Simulation summary

Task: estimate the SOGGA11 result for SrGeN2O8 (No. 12).
Answer: calculated direct band gap 1.992 eV

Q: What does MACE-MPA-0+D3(BJ) (machine-learned potential) give for Cu4Sb4Se3STe4 (Pm) (-1% biaxial strain in the (001) plane)?
A: The strain energy per atom is 1.076 meV atom⁻¹ and the mean in-plane stress (negative in compression) is -0.706 GPa.

Q: What does r²SCAN give for Pb2CaNP (No. 123)?
A: The DOS near EF (about ±0.2 eV) is 0.359 states/eV per atom.

Q: What does GGA-PBEsol give for BaGe7P12 (No. 148)?
A: The average volume per atom is 21.2 Å³ per atom.

Task: estimate the GGA-PBEsol result for Ca2MgRh2 (No. 71).
Answer: bulk modulus B0 69 GPa

Task: estimate the WC result for iron trihydride (FeH3) (No. 221).
Answer: DOS near EF (about ±0.2 eV) 0.459 states/eV per atom, mean Fermi velocity ⟨vF⟩ 3.557 10⁵ m/s, spin polarization P close to the Fermi level -62.34 %, isotropic shear modulus μ (Hill approximation) 140.5 GPa, modulus of elasticity (Hill average) 349.3 GPa and elastic modulus C11 464.6 GPa

Q: What does PET-MAD-S 1.6 (machine-learned potential) give for CsRbMg2Bi2 (No. 99)?
A: The lowest ω_opt(Γ) (< 0 if imaginary) is 51.59 cm-1.

Task: estimate the optPBE-vdW result for Ta3Co3Cu4 (No. 156).
Answer: DOS near EF (about ±0.2 eV) 0.937 states/eV per atom, spin polarization P close to the Fermi level -38.68 % and largest on-site spin moment 1.648 μ_B

Task: estimate the r²SCAN result for Mn3N (P6322) (+1.6% biaxial strain in the (10-10) plane) (remark: doubtful).
Answer: spin polarization P close to the Fermi level -1.58 %

Q: What does PBE0 give for HfSn2S6 (No. 162)?
A: The calculated direct band gap is 2.494 eV.

Task: estimate the SevenNet-l3i5 (machine-learned potential) result for YPtAu4 (No. 216).
Answer: bulk modulus B0 137 GPa

Q: What does DFT-LDA give for LaNbP2 (No. 166)?
A: The DOS near EF (about ±0.2 eV) is 0.388 states/eV per atom and the mean Fermi velocity ⟨vF⟩ is 3.964 10⁵ m/s.